α-cristobalite SiO2(101) surface with 4.9 single silanol groups per nm², band of the C-C stretch of CH3 bonded to C (one mode per cell) at the reacting site after the step Hf-O-H* + ZnEt2 → Hf-O-ZnEt* + C2H6 (earlier: HfCl4 binds at O-H and loses Cl as HCl, then H2O replaces the grafted group's Cl with OH, releasing HCl (three times)), 1.6 nm² surface cell; r²SCAN+rVV10 (remark: the product may have lower forms); d_avg of the bonds involved in the stretching mode: 1.532 Å; Cartesian interatomic force constant along the bond: 17.9 eV/Å²; relative contribution of the named vibration to the band: 68 %
glassy Hf2Si2O5N2, reaction Si-O + H2 → Si-H + H-O of one molecule with one Si-O bond, at one 1.63 Å bond picked for a low product, with the attacked Si bonded to 1 O and 3 N, and the leaving O to 1 Si and 2 Hf at angles of 123° and 126° to the bond; rev-vdW-DF2 on r²SCAN+rVV10 geometries (remark: barely checked against measurements; a learned potential made the glass; probably about 0.2 eV too low, to judge by coupled cluster on molecules; the search is unsure in glasses with a metal; the highest of 2 saddles; a higher saddle may lie on the way); transition state energy E_TS (referenced to the free gas and pristine glass): 3.40 eV; energy barrier relative to the most stable pre-reaction complex at the bond: 3.56 eV
vacancy-compensated Sc-doped Pca2₁ HfO2, Sc on 12.5% of cation sites and vacancies on 3.12% of O sites, ε = 0% (biaxial), (001) film, Hf28Sc4O62 SQS supercell, uniform P reversal, spacer and polar layers trading places; HSE06 on r²SCAN+rVV10 geometries; theoretical electronic band gap (at the transition state): 5.4 eV
the intermediate in the aqueous cleavage of the Hf-O bond of Hf(OH)3-OZr(OH)3 (a cluster model of doped or mixed HfO2) by F⁻, 3 further explicit waters, etchant at 1 mol/L, a path on which the metal first binds the new group; at this point: with the bond whole and a new group other than water on the metal; ωB97M-V/SMD//B3LYP-D4; Wiberg index of the scissile Hf–O bond to the leaving group: 0.47; IAO net charge q(Hf) of the central atom: 1.73 e; q_IAO(leaving O): -0.83 e; Wiberg index of the Hf–F bond just formed: 0.60
OH-terminated m-ZrO2(001) (7.5 bridging OH nm⁻²), C atom (in C7H11HfN; bonded to 3 H and N; one of 2 alike) of the adsorbed product of the step O-H* + O-Hf(C5H5)(NMe2)2* → (O)2Hf(C5H5)(NMe2)* + HNMe2 (earlier: HfCp(NMe2)3 binds at O-H and loses NMe2 as HNMe2), adsorbate coverage of 0.93 per nm²; HSE06 ΔSCF on r²SCAN+rVV10 geometries (remark: not checked against measurements; the product may have lower forms); C 1s core-level shift relative to C bonded to 3 H and one N in gas-phase CpHf(NMe2)3: -0.38 eV
fluorinated In2O3(111) surface of the bixbyite phase at a F coverage of 3.4 nm⁻², ligand transfer F* + GaCl3 → Cl* + GaFCl2, which hands Cl to a top In atom (originally bonded to 3 O and 3 F), 1.78 nm² supercell; ωB97M-V//r²SCAN+rVV10 (remark: not checked against measurements); energy of the most strongly bound state found relative to the separated reactants: -2.53 eV; ΔE_rxn from the most strongly bound state found to the separated products: 2.47 eV
SiC (P63mc, no. 186), silicon recoil atom, 4H structure, 0 K, supercell of 192 atoms, struck atom 4-fold coordinated by C on one of the symmetry-distinct sites, initial kinetic energy 61.6 eV, directed ≈3° from [0001] and 3° from the line to a bonded atom, aimed 0.1 Å wide of the C atom 1.9 Å down the path, one simulation; PBEsol on r²SCAN geometries (remark: not checked against measurements); excess potential energy ΔE_pot over the pristine lattice at the trajectory's highest-energy snapshot: 43.21 eV
subsurface interstitial C under the Al-terminated γ-TiAl(110) surface, indices of the four-atom cell, 1.5 C atoms/nm², most stable site 2.15 to 5 Å deep; rev-vdW-DF2; lowest of the three vibrational frequencies of C (host atoms fixed): 574 1/cm; intermediate frequency among the three frozen-host vibrational modes of the carbon atom: 613 1/cm; C vibrational frequency (highest of three modes, frozen lattice): 646 1/cm
Ru(PhEt)(chd) adsorbed on Ru(10-15) precovered with 5.9 CO per nm², 1.69 nm² cell, PhEt: ethylbenzene, chd: 1,3-cyclohexadiene; rev-vdW-DF2 (remark: a bond is so stretched that an adsorbate may be little more than its pieces; an adsorbate's ring lies on the surface, and has nearly left its metal); net charge of the adsorbed species by Bader analysis: -0.16 e; change in surface work function after adsorption: -1.59 eV; maximum harmonic vibrational wavenumber of the adsorbate: 3100 1/cm
uncovered monoclinic WO3(001), reaction H2O → OH* + H* (dissociative adsorption), 1.08 nm² supercell; HSE06-D3(BJ)//r²SCAN+rVV10 (remark: not checked against measurements); ΔE_ads before reaction (negative if bound): -1.01 eV; energy of the product relative to the separated reactants: 0.33 eV; ΔE_rxn from the separated reactants to the product, at the most favourable site found: 0.00 eV
perovskite SrTiO3 with 4 Ba for Sr in 8 formula units, one quasi-random cell, (111) film clamped to the lattice of SrRuO3, space group Cc; GGA-PBEsol (remark: not checked against measurements; for one orientation of the dopants); lowest optical phonon frequency ω(Γ) for the 40-atom cell with no LO-TO correction: 97 1/cm; maximum optical phonon frequency at Γ (40-atom cell, LO–TO splitting neglected): 811 1/cm
monolayer GaSe on a polar monolayer of α-In2Se3-type Al2Se3, 1×1 on 1×1 cells, the polar layer strained to fit, the polar layer's dipole away from GaSe, which lies on its sixfold side; HSE06-D3(BJ) on r²SCAN+rVV10 geometries (remark: not checked against measurements); electrostatic potential difference (top vacuum minus bottom vacuum): -1.968 V